First-principles data

formula	space group	functional	mean atomic volume [A^3/atom]
ZrHfN	No. 31	DFT (PBEsol)	15